Ti₅Pd₉P₇ [Amm2, orthorhombic]
functional: r2SCAN
electron occupation of the 3d subshell per titanium atom: 2.9
titanium 3d band centre (filled states only, Fermi level at zero): -2.33 eV
electron occupation of the 4d subshell per palladium atom: 9.2
palladium 4d band centre (filled states only, Fermi level at zero): -3.83 eV
electron occupation of the 3p subshell per phosphorus atom: 3.8
phosphorus 3p band centre (filled states only, Fermi level at zero): -4.76 eV

IrPt₂Sn₄ [R3̄m, rhombohedral]
functional: r2SCAN
electron occupation of the 5p subshell per tin atom: 2.5
tin 5p band centre (filled states only, Fermi level at zero): -3.89 eV

PdPtSn2 [P21/m]
functional: r2SCAN
electron occupation of the 5p subshell per tin atom: 2.4
tin 5p band centre (filled states only, Fermi level at zero): -3.76 eV

RbTl₂U₃Se₈ [Cm, monoclinic]
functional: r2SCAN+rVV10
electron occupation of the 5f subshell per uranium atom: 2.8
uranium 5f band centre (filled states only, Fermi level at zero): -0.93 eV
electron occupation of the 4p subshell per selenium atom: 4.4
selenium 4p band centre (filled states only, Fermi level at zero): -2.33 eV

LiGaMo₂O₈ [P1̄, triclinic]
functional: r2SCAN
electron occupation of the 4s subshell per gallium atom: 0.4
centre of gravity of the occupied Ga 4s states with respect to the top of the valence band: -6.05 eV
electron occupation of the 4p subshell per gallium atom: 0.7
centre of gravity of the occupied Ga 4p states with respect to the top of the valence band: -4.04 eV
electron occupation of the 4d subshell per molybdenum atom: 3.4
centre of gravity of the occupied Mo 4d states with respect to the top of the valence band: -3.59 eV

YScRhPt [P4mm, tetragonal]
functional: r2SCAN
electron occupation of the 5d subshell per platinum atom: 9.0
platinum 5d band centre (filled states only, Fermi level at zero): -3.70 eV

Sr₃YNi₂O₈ [Amm2, orthorhombic]
functional: r2SCAN+U
electron occupation of the 4d subshell per yttrium atom: 1.2
yttrium 4d band centre (filled states only, Fermi level at zero): -2.50 eV
electron occupation of the 3d subshell per nickel atom: 8.0
nickel 3d band centre (filled states only, Fermi level at zero): -3.79 eV
electron occupation of the 2p subshell per oxygen atom: 5.1
oxygen 2p band centre (filled states only, Fermi level at zero): -2.25 eV

Ba₁₃Y₆F₄₃ [R3, rhombohedral]
functional: r2SCAN
electron occupation of the 5p subshell per barium atom: 5.9
barium 5p band centre (filled states only, Fermi level at zero): -15.91 eV
electron occupation of the 4d subshell per yttrium atom: 0.9
yttrium 4d band centre (filled states only, Fermi level at zero): -9.63 eV
electron occupation of the 2p subshell per fluorine atom: 5.6
fluorine 2p band centre (filled states only, Fermi level at zero): -8.76 eV

TmOs₂Si₂ [I4/mmm, tetragonal]
functional: r2SCAN
electron occupation of the 5d subshell per thulium atom: 2.0
thulium 5d band centre (filled states only, Fermi level at zero): -3.02 eV
electron occupation of the 5d subshell per osmium atom: 7.3
osmium 5d band centre (filled states only, Fermi level at zero): -2.73 eV
electron occupation of the 3p subshell per silicon atom: 2.8
silicon 3p band centre (filled states only, Fermi level at zero): -4.10 eV

LaAuZn₂Al [Imm2, orthorhombic]
functional: r2SCAN
electron occupation of the 3d subshell per zinc atom: 9.9
zinc 3d band centre (filled states only, Fermi level at zero): -7.34 eV
electron occupation of the 3p subshell per aluminum atom: 2.8
aluminum 3p band centre (filled states only, Fermi level at zero): -2.69 eV

oP10-CrB₄
functional: r2SCAN
electron occupation of the 3d subshell per chromium atom: 5.2
chromium 3d band centre (filled states only, Fermi level at zero): -3.02 eV
electron occupation of the 2p subshell per boron atom: 2.4
boron 2p band centre (filled states only, Fermi level at zero): -5.71 eV

Na₂NiSe₂ [Cmc2₁, orthorhombic]
functional: r2SCAN
electron occupation of the 3d subshell per nickel atom: 8.8
centre of gravity of the occupied Ni 3d states with respect to the top of the valence band: -1.31 eV
electron occupation of the 4p subshell per selenium atom: 4.9
centre of gravity of the occupied Se 4p states with respect to the top of the valence band: -2.91 eV

RbKZnH₄ [Cmcm, orthorhombic]
functional: r2SCAN
electron occupation of the 1s subshell per hydrogen atom: 1.6
centre of gravity of the occupied H 1s states with respect to the top of the valence band: -1.54 eV

MgRhF₆ [P312, trigonal]
functional: r2SCAN
electron occupation of the 4d subshell per rhodium atom: 6.6
centre of gravity of the occupied Rh 4d states with respect to the top of the valence band: -3.29 eV
electron occupation of the 2p subshell per fluorine atom: 5.6
centre of gravity of the occupied F 2p states with respect to the top of the valence band: -3.76 eV

La₂MgRh₄As₃ [P4̄m2, tetragonal]
functional: r2SCAN
electron occupation of the 5d subshell per lanthanum atom: 2.2
lanthanum 5d band centre (filled states only, Fermi level at zero): -2.84 eV
electron occupation of the 4f subshell per lanthanum atom: 0.2
lanthanum 4f band centre (filled states only, Fermi level at zero): -1.95 eV
electron occupation of the 4d subshell per rhodium atom: 8.4
rhodium 4d band centre (filled states only, Fermi level at zero): -2.78 eV

Rb₂Ni₂PtSe₄ [Fmmm, orthorhombic]
functional: r2SCAN+rVV10
electron occupation of the 4p subshell per rubidium atom: 6.0
centre of gravity of the occupied Rb 4p states with respect to the top of the valence band: -11.67 eV
electron occupation of the 3d subshell per nickel atom: 8.8
centre of gravity of the occupied Ni 3d states with respect to the top of the valence band: -1.42 eV
electron occupation of the 5d subshell per platinum atom: 8.8
centre of gravity of the occupied Pt 5d states with respect to the top of the valence band: -2.91 eV

La₃Ir₂ [R3̄, rhombohedral]
functional: r2SCAN
electron occupation of the 5d subshell per lanthanum atom: 2.1
lanthanum 5d band centre (filled states only, Fermi level at zero): -2.39 eV
electron occupation of the 4f subshell per lanthanum atom: 0.2
lanthanum 4f band centre (filled states only, Fermi level at zero): -2.02 eV
electron occupation of the 5d subshell per iridium atom: 8.1
iridium 5d band centre (filled states only, Fermi level at zero): -2.45 eV

NiIrAsO6 [P-31c]
functional: r2SCAN+U
electron occupation of the 4p subshell per arsenic atom: 1.1
arsenic 4p band centre (filled states only, Fermi level at zero): -7.00 eV
electron occupation of the 2p subshell per oxygen atom: 4.9
oxygen 2p band centre (filled states only, Fermi level at zero): -4.42 eV

BaSrPt [C2/m, monoclinic]
functional: r2SCAN+rVV10
electron occupation of the 5p subshell per barium atom: 6.0
barium 5p band centre (filled states only, Fermi level at zero): -14.02 eV
electron occupation of the 5d subshell per platinum atom: 9.6
platinum 5d band centre (filled states only, Fermi level at zero): -2.90 eV

Nb2MoCu [P4/mmm]
functional: r2SCAN
electron occupation of the 4d subshell per niobium atom: 4.3
niobium 4d band centre (filled states only, Fermi level at zero): -2.27 eV
electron occupation of the 4d subshell per molybdenum atom: 5.3
molybdenum 4d band centre (filled states only, Fermi level at zero): -2.27 eV
electron occupation of the 3d subshell per copper atom: 9.6
copper 3d band centre (filled states only, Fermi level at zero): -3.37 eV

Dy5Bi3 [Pnma]
functional: r2SCAN+rVV10
electron occupation of the 5d subshell per dysprosium atom: 2.2
dysprosium 5d band centre (filled states only, Fermi level at zero): -1.87 eV
electron occupation of the 6s subshell per bismuth atom: 1.6
bismuth 6s band centre (filled states only, Fermi level at zero): -11.46 eV
electron occupation of the 6p subshell per bismuth atom: 3.7
bismuth 6p band centre (filled states only, Fermi level at zero): -3.07 eV

NbMnGe [P6̄2m, hexagonal]
functional: r2SCAN
electron occupation of the 4d subshell per niobium atom: 4.5
niobium 4d band centre (filled states only, Fermi level at zero): -2.37 eV
electron occupation of the 3d subshell per manganese atom: 5.7
manganese 3d band centre (filled states only, Fermi level at zero): -2.67 eV
electron occupation of the 4s subshell per germanium atom: 1.3
germanium 4s band centre (filled states only, Fermi level at zero): -9.79 eV

BaGaSb3 [Cc]
functional: r2SCAN+rVV10
electron occupation of the 5p subshell per barium atom: 6.0
centre of gravity of the occupied Ba 5p states with respect to the top of the valence band: -13.60 eV
electron occupation of the 4s subshell per gallium atom: 1.2
centre of gravity of the occupied Ga 4s states with respect to the top of the valence band: -6.58 eV
electron occupation of the 4p subshell per gallium atom: 2.1
electron occupation of the 5s subshell per antimony atom: 1.7

CsAlH4 [Pnma]
functional: r2SCAN
electron occupation of the 5p subshell per cesium atom: 6.0
centre of gravity of the occupied Cs 5p states with respect to the top of the valence band: -6.14 eV
electron occupation of the 3p subshell per aluminum atom: 1.9
centre of gravity of the occupied Al 3p states with respect to the top of the valence band: -0.38 eV
electron occupation of the 1s subshell per hydrogen atom: 1.3
centre of gravity of the occupied H 1s states with respect to the top of the valence band: -0.87 eV